DFT results

[HSE06 at r²SCAN's lattice] monoclinic HfO₂ in P2₁/c, (Si_Hf–Ti_Hf) defect complex, defect charge -1, C1 point symmetry: mean distance from Si to 3 O neighbours (for the defect's Si) = 1.646 Å